{"formula": "O vacancy with added 2 F near the interface of La-doped HfO2/SiO2 on Si(001)", "case": "depth 0.2 Å in the amorphous HfO2, from interface 2 (the first interface between SiO2 and HfO2)", "xc": "r2SCAN meta-GGA", "remark": "one site in one model; includes a wider rearrangement of the stack; a lower structure may be missing; not checked against measurements", "binding energy (positive if bound) relative to 2 separate atoms of interstitial F 4.0 Å into the amorphous HfO2 (Fermi level at the VBM of Si) [eV]": 1.41, "binding energy (positive if bound) relative to 2 separate atoms of interstitial F 4.0 Å into the amorphous HfO2 (Fermi level at mid-gap of Si) [eV]": 1.41, "binding energy (positive if bound) relative to 2 separate atoms of interstitial F 4.0 Å into the amorphous HfO2 (Fermi level at the CBM of Si) [eV]": 1.41}